With r2SCAN-D4//ωB97X-D3(BJ), we obtain for the gas-phase dissociative ionization e⁻ + TiCl(OEt) → TiCl⁺ + OEt + 2 e⁻ (remark: not checked against measurements; a structure keeps a stray imaginary mode) a thermochemical threshold energy at 0 K of 11.84 eV.

With CCSD(T)//ωB97X-D3(BJ), we obtain for the appearance of F⁺ from gaseous Si(CF₃)F₂ under electron impact (co-products: Si(CF₃)F + 2 e⁻) (remark: not checked against measurements) a thermochemical threshold energy at 0 K of 22.31 eV.

Calculations on the gas-phase dissociative electron attachment e⁻ + MoMeCl4 → MoMeCl3⁻ + Cl with B2GP-PLYP-D3(BJ)//ωB97X-D3(BJ) (remark: not checked against measurements) yield a thermochemical threshold energy at 0 K of 0.00 eV.

Calculations on the gas-phase dissociative ionization e⁻ + Ir(acac)(C2H4) → Ir(C2H4) + acac⁺ (rearranged) + 2 e⁻ (acac: acetylacetonato) with PBE0-D3(BJ)//ωB97X-D3(BJ) (remark: not checked against measurements) yield a thermochemical threshold energy at 0 K of 12.06 eV.

Calculations on the gas-phase electron-impact dissociative ionization e + CHF₂O → CHF₂⁺ + O + 2e (parent molecule: difluoromethoxy radical) with CCSD(T)//ωB97X-D3(BJ) (remark: not checked against measurements) yield a thermochemical threshold energy at 0 K of 12.86 eV.

Calculations on the dissociative attachment process e + TaF₂Cl₃ → F + TaFCl₃⁻ in the gas phase with ωB97M-V//ωB97X-D3(BJ) (remark: not checked against measurements; spin-contaminated) yield a thermochemical threshold energy at 0 K of 3.52 eV.

Calculations on the gas-phase dissociative ionization e⁻ + YH(vinyl)2 → Y(vinyl)2 + H⁺ + 2 e⁻ with ωB97M-V//ωB97X-D3(BJ) (remark: not checked against measurements) yield a thermochemical threshold energy at 0 K of 16.65 eV.

Calculations on the gas-phase dissociative electron attachment e⁻ + Ru(allyl)Cl(CO)3 → Ru(allyl)Cl(CO)2⁻ + CO with PBE0-D3(BJ)//ωB97X-D3(BJ) (remark: not checked against measurements) yield a thermochemical threshold energy at 0 K of -0.39 eV.

With r2SCAN-D4//ωB97X-D3(BJ), we obtain for the gas-phase dissociative electron attachment e⁻ + CH2(SiMe3)2 → (CH3)3SiCHSi(CH3)3⁻ + H (parent molecule: bis(trimethylsilyl)methane) (remark: not checked against measurements) a thermochemical threshold energy at 0 K of 2.62 eV.

With CCSD(T)//ωB97X-D3(BJ), we obtain for the gas-phase ion-pair formation e⁻ + IrCl(NH2) → IrCl⁺ + NH2⁻ + e⁻ (remark: not checked against measurements; a ground state's spin is unsure; spin-contaminated) a thermochemical threshold energy at 0 K of 11.86 eV.

Calculations on the gas-phase dissociative ionization e⁻ + ReO3Me → ReO3 + CH3⁺ + 2 e⁻ with ωB97M-V//ωB97X-D3(BJ) (remark: not checked against measurements) yield a thermochemical threshold energy at 0 K of 13.18 eV.

With PBE0-D3(BJ)//ωB97X-D3(BJ), we obtain for the gas-phase dissociative electron attachment e⁻ + ZnMe2(PH3) → ZnMe(PH3)⁻ (as loosely held pieces) + CH3 (remark: not checked against measurements) a thermochemical threshold energy at 0 K of 2.23 eV.

Calculations on the gas-phase dissociative ionization e⁻ + Sn(SiH3) → Sn⁺ + SiH3 + 2 e⁻ with PBE0-D3(BJ)//ωB97X-D3(BJ) (remark: not checked against measurements) yield a thermochemical threshold energy at 0 K of 9.32 eV.

Calculations on non-resonant production of the fragment ion pair Rh⁺ + NO⁻ by electron impact on gaseous Rh(NO) with CCSD(T)//ωB97X-D3(BJ) (remark: not checked against measurements; some of this molecule's thresholds have a large triples correction; an atom's spin-orbit lowering may be too small) yield a thermochemical threshold energy at 0 K of 10.22 eV.

With r2SCAN-D4//ωB97X-D3(BJ), we obtain for the gas-phase dissociative electron attachment e⁻ + Mo(OMe)4 → Mo(OMe)3⁻ + OCH3 (remark: not checked against measurements; a ground state's spin is unsure) a thermochemical threshold energy at 0 K of 2.79 eV.

With r2SCAN-D4//ωB97X-D3(BJ), we obtain for the gas-phase dissociative ionization e⁻ + Zr(OMe) → Zr⁺ + OCH3 + 2 e⁻ (remark: not checked against measurements; an atom's spin-orbit lowering may be too small) a thermochemical threshold energy at 0 K of 11.05 eV.

Calculations on the gas-phase reaction e + ICl → Cl⁺ + I + 2e with B2GP-PLYP-D3(BJ)//ωB97X-D3(BJ) (remark: not checked against measurements) yield a thermochemical threshold energy at 0 K of 14.85 eV.

With B2GP-PLYP-D3(BJ)//ωB97X-D3(BJ), we obtain for the gas-phase dissociative ionization e⁻ + AlH(NMe2) → Al(NMe2) + H⁺ + 2 e⁻ (remark: not checked against measurements) a thermochemical threshold energy at 0 K of 15.32 eV.

Calculations on the process e⁻ + Hf(OH)₂ → Hf(OH) + OH⁻ (dissociative attachment, gas phase) with PBE0-D3(BJ)//ωB97X-D3(BJ) (remark: not checked against measurements) yield a thermochemical threshold energy at 0 K of 3.88 eV.

With B2GP-PLYP-D3(BJ)//ωB97X-D3(BJ), we obtain for the gas-phase dissociative ionization e⁻ + GaCl(NH2) → Ga(NH2) + Cl⁺ + 2 e⁻ (remark: not checked against measurements) a thermochemical threshold energy at 0 K of 15.31 eV.

With r2SCAN-D4//ωB97X-D3(BJ), we obtain for the gas-phase ion-pair formation e⁻ + BCl2(SMe) → BCl(SMe)⁺ + Cl⁻ + e⁻ (remark: not checked against measurements) a thermochemical threshold energy at 0 K of 8.34 eV.

Calculations on the appearance of Br⁺ from gaseous SiOFBr under electron impact (co-products: SiOF + 2 e⁻) with B2GP-PLYP-D3(BJ)//ωB97X-D3(BJ) (remark: not checked against measurements) yield a thermochemical threshold energy at 0 K of 15.30 eV.

With r2SCAN-D4//ωB97X-D3(BJ), we obtain for the gas-phase dissociative electron attachment e⁻ + SnCl3(StBu) → SnCl2(StBu)⁻ + Cl (remark: not checked against measurements) a thermochemical threshold energy at 0 K of 0.08 eV.

With PBE0-D3(BJ)//ωB97X-D3(BJ), we obtain for the gas-phase dissociative electron attachment e⁻ + ZrCl2(OMe)2 → ZrCl(OMe)2 + Cl⁻ (remark: not checked against measurements) a thermochemical threshold energy at 0 K of 1.53 eV.

With ωB97M-V//ωB97X-D3(BJ), we obtain for the gas-phase dissociative electron attachment e⁻ + ScHEt2 → ScEt2 + H⁻ (remark: not checked against measurements) a thermochemical threshold energy at 0 K of 2.53 eV.

With CCSD(T)//ωB97X-D3(BJ), we obtain for the gas-phase dissociative electron attachment e⁻ + Ge2H4 → GeH2⁻ + GeH2 (parent molecule: digermene) (remark: not checked against measurements) a thermochemical threshold energy at 0 K of 0.84 eV.

Calculations on the electron-induced breakup of a free Pd(PF₃) molecule into atomic palladium, the PF₃⁺ cation and 2 outgoing electrons with CCSD(T)//ωB97X-D3(BJ) (remark: not checked against measurements) yield a thermochemical threshold energy at 0 K of 13.40 eV.

With PBE0-D3(BJ)//ωB97X-D3(BJ), we obtain for the loss of S⁻ from WSCl₂ on gas-phase electron attachment to leave neutral WCl₂ (remark: not checked against measurements; a ground state's spin is unsure) a thermochemical threshold energy at 0 K of 3.44 eV.

Calculations on the appearance of H⁺ from gaseous GaHI₂ under electron impact (co-products: GaI₂ + 2 e⁻) with ωB97M-V//ωB97X-D3(BJ) (remark: not checked against measurements) yield a thermochemical threshold energy at 0 K of 16.49 eV.

Calculations on the loss of H⁻ from CH₂OH on gas-phase electron attachment to leave neutral HCHO (parent molecule: hydroxymethyl radical) with ωB97M-V//ωB97X-D3(BJ) (remark: not checked against measurements) yield a thermochemical threshold energy at 0 K of 0.49 eV.

With PBE0-D3(BJ)//ωB97X-D3(BJ), we obtain for the gas-phase ion-pair formation e⁻ + MoCp2(NH2) → MoCp(NH2)⁺ + Cp⁻ + e⁻ (remark: not checked against measurements) a thermochemical threshold energy at 0 K of 7.56 eV.

With r2SCAN-D4//ωB97X-D3(BJ), we obtain for the appearance of Cl⁺ from gaseous SeOCl under electron impact (co-products: SeO + 2 e⁻) (remark: not checked against measurements) a thermochemical threshold energy at 0 K of 15.43 eV.